First-principles data

We ran HSE06 hybrid DFT on a Zn atom (bonded to 5 O at 1.96 to 2.21 Å; 5.1 Å into the amorphous InGaZnO4 from the interface) in a stack of amorphous SiO2 on amorphous InGaZnO4 (model 2) (remark: one small model of the interface) and found that its ground-state intrinsic atomic orbital (IAO) charge on the zinc atom is 1.54 e.
We ran r2SCAN+rVV10 on the reaction O-[C3H9Si]* + Mo(MeCp)(CO)2(NO) → O-Mo(CO)2(NO)* + [C3H9Si]MeCp (Mo(MeCp)(CO)2(NO) = dicarbonyl(methylcyclopentadienyl)(nitrosyl)molybdenum) at a full inhibitor layer of (dimethylamino)trimethylsilane (bound by SiMe3(NMe2) + H* → SiC3H9* + C2H7N; 2.7 per nm²), less one molecule per cell, on OH-terminated amorphous Al<sub>2</sub>O<sub>3</sub> (7.2 OH nm⁻²) (1.11 nm² cell) (remark: one patch of a glass that a learned potential made; the slab has a lower form) and found that its transition-state Si–C distance (reacting atoms) is 2.28 Å, its transition-state Mo–O distance (reacting atoms) is 2.22 Å, its transition-state Si–O distance (reacting atoms) is 1.84 Å, its TS Mo–C distance (reacting, shortest of 5) is 2.44 Å and its longest reacting Mo–C distance at the TS (of 5) is 3.11 Å.
We ran scalar-relativistic r2SCAN on a free pair of neutral boron and lead atoms (lowest electronic state found, the interaction energy over the bare nuclei's repulsion) (remark: not checked against measurements) and found that its ratio of the interatomic potential to the unscreened nuclear Coulomb repulsion at 0.5 Å is 0.0587, its ratio of the interatomic potential to the unscreened nuclear Coulomb repulsion at 0.6 Å is 0.0405 and its ratio of the interatomic potential to the unscreened nuclear Coulomb repulsion at 0.7 Å is 0.0278.
We ran r2SCAN+rVV10 on a (110) superlattice of rutile TiO2 and HfO2 (2 and 2 cation planes in turn, stress-free, space group P-1, the ideal rutile cell's axes a ≤ b) (remark: this method missed its lab check; undoped rutile TiO2 comes out much too soft) and found that its soft phonon frequency for polarization along a is 197 1/cm, its soft-mode wavenumber along b is 175 1/cm, its soft phonon frequency for polarization along c is 79 1/cm, its relative contribution of the soft mode to the lattice dielectric constant along a is 0.43, its b-axis soft-mode contribution normalized to the b-axis ionic dielectric constant is 0.14 and its fractional soft-mode contribution to ε<sub>ion</sub> along c is 0.24.
When a Si atom (bonded to 3 Si at 2.35 to 2.41 Å; 3.5 Å from the defect's centre; 8.4 Å into the Si from the interface) at a Si vacancy (charge -2; 6.7 Å into the Si from the interface) in a stack of (110)Si/SiO<sub>2</sub> structure is calculated with r2SCAN ΔSCF on HSE06 geometries (remark: atoms' shifts narrowly missed their lab check; one small model of the interface; the frozen core made Si's shifts 12% too large in test molecules), the Si 2p core-level shift relative to the same atom in the defect-free structure is -0.98 eV.
We ran PBEsol + Boltzmann transport with a constant mean free path on MgPt5P (P4/mmm) (r2SCAN structure) (remark: not checked against measurements) and found that its orbital MR (B ⊥ I, Bλ = 100 T nm, three-axis average) is 1.3 %, its orbital MR (B ⊥ I, Bλ = 1000 T nm, three-axis average) is 28 %, its orbital contribution to the longitudinal magnetoresistance at Bλ = 100 T nm, averaged over x, y and z is 0.35 % and its orbital contribution to the longitudinal magnetoresistance at Bλ = 1000 T nm, averaged over x, y and z is 11 %.
When a Zn atom (bonded to 4 O at 1.86 to 2.10 Å) in InGaZnO<sub>4</sub> quenched into the amorphous state at 3 K ps⁻¹ (defect-free, quenched sample 8) is calculated with r2SCAN meta-GGA (remark: such values missed their lab check; a learned potential made the glass), the ⁶⁷Zn quadrupole coupling C_Q (eQV_zz/h) is -30.7 MHz and the EFG asymmetry parameter η is 0.19.
When the reaction N-H* + HfCl4 → N-HfCl3* + HCl at a full inhibitor layer of CF3COOH (bound by CF3COOH + NH2* → C2O2F3* + NH3; 3.4 per nm²) on amorphous Si3N4 with 4.3 NH2 and 4.3 NH per nm² (1.16 nm² cell, gas at 10 Pa) is calculated with transition-state theory on ωB97M-V//r2SCAN+rVV10 (remark: not checked against measurements; from a constrained structure, not a true saddle; its edge-sharing tetrahedra may be unusually reactive; one patch of a glass that a learned potential made; the slab has a lower form; with estimated vibrations), the log10 of the site-normalised net rate (s⁻¹) at 150 °C, parallel reactions not considered is -5.1, the log10 of the site-normalised net rate (s⁻¹) at 250 °C, parallel reactions not considered is -4.2 and the log10 of the site-normalised net rate (s⁻¹) at 350 °C, parallel reactions not considered is -3.8.
When dmbd adsorbed on Ru(10-11) (dmbd: 2,3-dimethylbutadiene) is calculated with rev-vdW-DF2, the shortest C–Ru bond length between adsorbate and surface is 2.19 Å and the longest C-C bond length in the adsorbate is 1.52 Å.
When an O atom (neighbours Zn at 1.97 Å (which has 4 O), In at 2.13 Å (5 O), In at 2.19 Å (5 O), In at 2.22 Å (5 O)) in a-InGaZnO (In:Ga:Zn = 2:1:1) (defect-free, quenched sample 1, 1 eV broadening, energy scale calibrated to ZnO's measured peak) is calculated with LAK with a full core hole on r2SCAN geometries (remark: such values missed their lab check; a learned potential made the glass), the onset energy of the oxygen K-edge NEXAFS spectrum at the 0.25 Mb level is 532.11 eV, the intensity-weighted mean energy of the O K-edge absorption (528–548 eV) is 538.04 eV, the O K-edge XAS peak position (1st of 2 peaks) is 533.8 eV and the energy of the 2nd of 2 maxima in the oxygen K-edge X-ray absorption spectrum is 538.1 eV.
When an O atom (in a molecule with no bond to the surface; bonded to 2 H; accepting an H bond from O, donating an H bond to O) of intact adsorbed H2O on amorphous SiO<sub>2</sub> with a surface OH density of 4.1 nm⁻² (coverage 0.69 per nm²) is calculated with HSE06 ΔSCF on r2SCAN+rVV10 geometries (remark: not checked against measurements; one small patch, and a learned potential made the glass; the surface is metastable, as it has a lower form), the shift in O 1s core ionisation energy relative to oxygen attached to 2 H in H<sub>2</sub>O gas is -0.73 eV.
When orthorhombic Ca<sub>3</sub>Al<sub>2</sub>Ge<sub>2</sub> (Immm) (r2SCAN structure, axes a < b < c) is calculated with LAK + Boltzmann transport with a constant mean free path (remark: not checked against measurements), the orbital MR (B ⊥ I, Bλ = 100 T nm, three-axis average) is 0.51 %, the orbital MR (B ⊥ I, Bλ = 1000 T nm, three-axis average) is 27 %, the orbital contribution to the longitudinal magnetoresistance at Bλ = 100 T nm, averaged over x, y and z is 0.27 % and the orbital contribution to the longitudinal magnetoresistance at Bλ = 1000 T nm, averaged over x, y and z is 10 %.